According to LDA (VWN), tetragonal Zr₂Si (dizirconium silicide) in #140 has a density of states within about 0.4 eV of the Fermi energy of 0.608 states/eV per atom.
According to HSE, tetragonal GePt₃ in #140 has a density of states within about 0.4 eV of the Fermi energy of 0.239 states/eV per atom.